DFT results

We ran PET-MAD-S 1.6 (machine-learned potential) on Al3GaInSb5 (No. 160) and found that its shear modulus (Hill average) is 25.08 GPa, its Young's modulus (Hill average) is 64.14 GPa, its elastic constant C11 is 86.35 GPa, its elastic constant C12 is 31.33 GPa, its elastic constant C13 is 26.11 GPa and its elastic constant C33 is 94.89 GPa.

When Ni5Tl (No. 65) is calculated with PET-OMat-S (machine-learned potential), the shear modulus (Hill average) is 54.98 GPa, the Young's modulus (Hill average) is 147.9 GPa, the Poisson's ratio (Hill average) is 0.345, the longitudinal speed of sound in a polycrystal is 4.603 km/s, the transverse speed of sound in a polycrystal is 2.239 km/s and the elastic Debye temperature is 322.2 K.

We ran SevenNet-0 (machine-learned potential) on Pb2HfGeN4 (Cm) and found that its shear modulus (Hill average) is 24.59 GPa, its Young's modulus (Hill average) is 65.52 GPa, its Poisson's ratio (Hill average) is 0.332, its longitudinal speed of sound in a polycrystal is 3.309 km/s, its transverse speed of sound in a polycrystal is 1.659 km/s and its elastic Debye temperature is 216.5 K.

When S2Si3TeY6 (No. 12) is calculated with MACE-MPA-0 (machine-learned potential), the shear modulus (Hill average) is 43.25 GPa, the Young's modulus (Hill average) is 108.0 GPa, the highest zone-centre vibration of the computed cell is 282.5 cm⁻¹, the energy of mixing from Y2SiTe and Y2SiS in the P4/mmm structure is 6.893 meV/atom, the Poisson's ratio (Hill average) is 0.249 and the longitudinal speed of sound in a polycrystal is 5.315 km/s.

We ran PET-OMat-S (machine-learned potential) on BePb3STe3 (No. 160) and found that its shear modulus (Hill average) is 7.30 GPa, its Young's modulus (Hill average) is 20.21 GPa, its elastic constant C11 is 38.86 GPa, its elastic constant C12 is 21.55 GPa, its elastic constant C13 is 20.48 GPa and its elastic constant C33 is 64.10 GPa.

When Cd3HgS2Se2 (No. 25) is calculated with PBEsol, the shear modulus (Hill average) is 15.92 GPa, the Young's modulus (Hill average) is 43.63 GPa, the Poisson's ratio (Hill average) is 0.371, the longitudinal speed of sound in a polycrystal is 3.609 km/s and the transverse speed of sound in a polycrystal is 1.636 km/s.

We ran MACE-MPA-0 (machine-learned potential) on Al3Co2 (No. 164) and found that its shear modulus (Hill average) is 77.71 GPa, its Young's modulus (Hill average) is 195.8 GPa, its elastic constant C11 is 226.1 GPa, its elastic constant C12 is 87.75 GPa, its elastic constant C13 is 77.52 GPa and its elastic constant C33 is 290.1 GPa.

When BMgNaO3 (No. 2) is calculated with PBEsol, the shear modulus (Hill average) is 41.78 GPa, the Young's modulus (Hill average) is 108.2 GPa, the Poisson's ratio (Hill average) is 0.295, the longitudinal speed of sound in a polycrystal is 7.207 km/s and the transverse speed of sound in a polycrystal is 3.884 km/s.

We ran PET-MAD-S 1.6+D3(BJ) (machine-learned potential) on SnPtS4 (P3m1) (1 + 1 superlattice) and found that its shear modulus (Hill average) is 27.96 GPa, its Young's modulus (Hill average) is 70.27 GPa, its highest zone-centre vibration of the computed cell is 370.9 cm⁻¹ and its Poisson's ratio (Hill average) is 0.257.

When AuPSr2 (No. 160) is calculated with PET-OMAD-S (machine-learned potential), the shear modulus (Hill average) is 16.13 GPa, the Young's modulus (Hill average) is 42.10 GPa, the elastic constant C11 is 55.03 GPa, the elastic constant C12 is 27.77 GPa, the elastic constant C13 is 24.31 GPa and the elastic constant C33 is 61.10 GPa.

When La2PSe (P4/mmm) is calculated with PET-OMat-S (machine-learned potential), the shear modulus (Hill average) is 37.96 GPa, the Young's modulus (Hill average) is 96.66 GPa, the elastic constant C11 is 119.1 GPa, the elastic constant C12 is 71.13 GPa, the elastic constant C13 is 21.57 GPa and the elastic constant C33 is 172.3 GPa.

We ran MACE-MPA-0 (machine-learned potential) on Cs4KRb3Te4 (No. 215) and found that its shear modulus (Hill average) is 3.28 GPa, its Young's modulus (Hill average) is 9.00 GPa, its highest zone-centre vibration of the computed cell is 77.03 cm⁻¹, its energy of mixing from CsRbTe and CsKTe in the F-43m structure is 0.043 meV/atom, its Poisson's ratio (Hill average) is 0.371 and its longitudinal speed of sound in a polycrystal is 2.180 km/s.

We ran PBEsol on GaIn3Sb4 (No. 215) and found that its shear modulus (Hill average) is 22.17 GPa, its Young's modulus (Hill average) is 57.06 GPa, its elastic constant C11 is 64.76 GPa, its elastic constant C12 is 34.54 GPa, its elastic constant C44 is 28.67 GPa and its Poisson's ratio (Hill average) is 0.287.

When As2BaCuSr (No. 36) is calculated with PET-OMat-S (machine-learned potential) (remark: doubtful: it relaxed to a cell whose proportions differ from the given one's by over 8%), the shear modulus (Hill average) is 16.63 GPa, the Young's modulus (Hill average) is 42.93 GPa, the Poisson's ratio (Hill average) is 0.290, the longitudinal speed of sound in a polycrystal is 3.387 km/s, the transverse speed of sound in a polycrystal is 1.841 km/s and the elastic Debye temperature is 197.5 K.

When LiNa2Pb (No. 216) is calculated with PET-OMAD-S (machine-learned potential), the shear modulus (Hill average) is 6.88 GPa, the Young's modulus (Hill average) is 18.31 GPa, the elastic constant C11 is 20.97 GPa, the elastic constant C12 is 16.63 GPa, the elastic constant C44 is 14.13 GPa and the Poisson's ratio (Hill average) is 0.331.

When AsGa2InSb2 (No. 44) is calculated with PBEsol, the shear modulus (Hill average) is 29.61 GPa, the Young's modulus (Hill average) is 74.84 GPa, the Poisson's ratio (Hill average) is 0.264, the Vickers hardness (empirical estimate) is 4.471 GPa, the longitudinal speed of sound in a polycrystal is 4.066 km/s and the transverse speed of sound in a polycrystal is 2.303 km/s.

We ran SevenNet-0 (machine-learned potential) on AuBrCs2 (No. 166) and found that its shear modulus (Hill average) is 2.05 GPa, its Young's modulus (Hill average) is 5.72 GPa, its elastic constant C11 is 13.49 GPa, its elastic constant C12 is 7.35 GPa, its elastic constant C13 is 8.73 GPa and its elastic constant C33 is 8.64 GPa.

When Ca2La4Pd5Pt (I4/mmm) is calculated with PET-OMat-S (machine-learned potential), the shear modulus (Hill average) is 18.94 GPa, the Young's modulus (Hill average) is 51.36 GPa, the highest zone-centre vibration of the computed cell is 179.9 cm⁻¹, the energy of mixing from CaLa2Pd3 and CaLa2Pt3 in the P4/mmm structure is -5.025 meV/atom, the Poisson's ratio (Hill average) is 0.356 and the longitudinal speed of sound in a polycrystal is 3.293 km/s.

We ran PET-OMat-S (machine-learned potential) on Ag2Br2KLi2N (No. 166) and found that its shear modulus (Hill average) is 7.14 GPa, its Young's modulus (Hill average) is 19.94 GPa, its elastic constant C11 is 38.39 GPa, its elastic constant C12 is 23.01 GPa, its elastic constant C13 is 25.54 GPa and its elastic constant C33 is 78.28 GPa.

When MgO5Zr2 (No. 63) is calculated with rigid-ion Morse (force field), the shear modulus (Hill average) is 68.69 GPa, the Young's modulus (Hill average) is 180.5 GPa, the highest zone-centre vibration of the computed cell is 898.6 cm⁻¹, the Poisson's ratio (Hill average) is 0.314, the longitudinal speed of sound in a polycrystal is 7.666 km/s and the transverse speed of sound in a polycrystal is 3.993 km/s.

When CaO2Sr (No. 141) is calculated with vdW-DF-C09, the shear modulus (Hill average) is 73.83 GPa, the Young's modulus (Hill average) is 180.9 GPa, the energy relative to the R-3m structure is 7.83 meV/atom, the Poisson's ratio (Hill average) is 0.225 and the longitudinal speed of sound in a polycrystal is 6.919 km/s.

We ran PET-OMat-S (machine-learned potential) on AgRbS2Zn (No. 15) and found that its shear modulus (Hill average) is 9.60 GPa, its Young's modulus (Hill average) is 26.59 GPa, its Poisson's ratio (Hill average) is 0.385, its longitudinal speed of sound in a polycrystal is 3.438 km/s, its transverse speed of sound in a polycrystal is 1.486 km/s and its elastic Debye temperature is 171.7 K.

We ran SevenNet-0 (machine-learned potential) on Ge2PtSiSr (No. 107) and found that its shear modulus (Hill average) is 17.01 GPa, its Young's modulus (Hill average) is 47.96 GPa, its elastic constant C11 is 101.0 GPa, its elastic constant C12 is 76.35 GPa, its elastic constant C13 is 80.88 GPa and its elastic constant C33 is 121.8 GPa.

We ran PET-OMAD-S+D3(BJ) (machine-learned potential) on scandium vanadate (No. 13) and found that its shear modulus (Hill average) is 72.98 GPa, its Young's modulus (Hill average) is 192.7 GPa, its energy relative to the I41/amd structure is 14.64 meV/atom, its Poisson's ratio (Hill average) is 0.320, its longitudinal speed of sound in a polycrystal is 7.829 km/s and its transverse speed of sound in a polycrystal is 4.027 km/s.

We ran PBEsol on Ba2Bi2Br2CaSr (No. 160) and found that its shear modulus (Hill average) is 11.53 GPa, its Young's modulus (Hill average) is 30.37 GPa, its highest zone-centre vibration of the computed cell is 150.7 cm⁻¹, its energy of mixing from BaCaBiBr and BaSrBiBr in the R-3m structure is 5.549 meV/atom, its Poisson's ratio (Hill average) is 0.317 and its longitudinal speed of sound in a polycrystal is 2.887 km/s.

When AlGaGe2O8Sr (No. 143) is calculated with SevenNet-l3i5 (machine-learned potential), the shear modulus (Hill average) is 30.78 GPa, the Young's modulus (Hill average) is 81.80 GPa, the highest zone-centre vibration of the computed cell is 995.9 cm⁻¹, the Poisson's ratio (Hill average) is 0.329, the longitudinal speed of sound in a polycrystal is 5.643 km/s and the transverse speed of sound in a polycrystal is 2.850 km/s.

When Co4NbRh (No. 216) is calculated with PET-OMat-S (machine-learned potential), the shear modulus (Hill average) is 85.23 GPa, the Young's modulus (Hill average) is 223.4 GPa, the elastic constant C11 is 307.9 GPa, the elastic constant C12 is 140.7 GPa, the elastic constant C44 is 86.36 GPa and the Poisson's ratio (Hill average) is 0.310.

When Ti6Al3C2N (Cm) is calculated with MACE-MPA-0 (machine-learned potential), the shear modulus (Hill average) is 91.15 GPa, the Young's modulus (Hill average) is 224.9 GPa, the highest zone-centre vibration of the computed cell is 635.4 cm⁻¹, the energy of mixing from Ti2AlN and Ti2AlC in the R3m structure is -0.035 meV/atom, the Poisson's ratio (Hill average) is 0.234 and the longitudinal speed of sound in a polycrystal is 7.978 km/s.

We ran PET-MAD-S 1.6 (machine-learned potential) on Ag2SSe2Sn (No. 36) and found that its shear modulus (Hill average) is 8.95 GPa, its Young's modulus (Hill average) is 24.97 GPa, its Poisson's ratio (Hill average) is 0.395, its longitudinal speed of sound in a polycrystal is 3.074 km/s, its transverse speed of sound in a polycrystal is 1.279 km/s and its elastic Debye temperature is 144.4 K.

We ran PET-OMAD-S (machine-learned potential) on ZrTi4VN6 (P3m1) and found that its shear modulus (Hill average) is 148.4 GPa, its Young's modulus (Hill average) is 376.2 GPa, its elastic constant C11 is 456.0 GPa, its elastic constant C12 is 158.1 GPa, its elastic constant C13 is 198.8 GPa and its elastic constant C33 is 405.7 GPa.

We ran PET-MAD-S 1.6 (machine-learned potential) on As5Ga4In (No. 44) and found that its shear modulus (Hill average) is 36.97 GPa, its Young's modulus (Hill average) is 92.11 GPa, its Poisson's ratio (Hill average) is 0.246, its Vickers hardness (empirical estimate) is 5.582 GPa, its longitudinal speed of sound in a polycrystal is 4.532 km/s and its transverse speed of sound in a polycrystal is 2.631 km/s.

We ran MACE-MPA-0 (machine-learned potential) on CGaTa2 (No. 160) and found that its shear modulus (Hill average) is 105.7 GPa, its Young's modulus (Hill average) is 268.5 GPa, its elastic constant C11 is 336.2 GPa, its elastic constant C12 is 129.3 GPa, its elastic constant C13 is 130.3 GPa and its elastic constant C33 is 306.0 GPa.